First-principles data

compound, symmetry, system, theory, remark, result
Cu (copper), No. 225, "lead as a solute on the (111) face, Pb substituting for a surface-layer Cu atom at the foot of the close-packed B-type step (triangular microfacet) on unreconstructed vicinal (332), terrace width 11.7 Å, one Pb per 7.6 Å of step", PBEsol, converged only to about 0.04 eV, change in the work function from the clean surface's 0.07 eV
Ir(111) covered by a quarter monolayer of fcc-hollow O in a (2×2) structure, -, "band of the C-C stretch of CH bonded to two C and Ru (mixed with the bend of CH bonded to two C and Ru; C-C stretch of CH2 bonded to two C; the 3rd highest in wavenumber of 4 such; one mode per cell) at the reacting site after the step Ru(EtCp)2 → C14H17Ru* + H* (Ru(EtCp)2 dissociates at a C-H bond of an ethyl's CH3), 1.0 nm² per periodic cell", PBEsol, such values missed their lab check in r2SCAN+rVV10; the product may have lower forms, harmonic wavenumber 1202 cm-1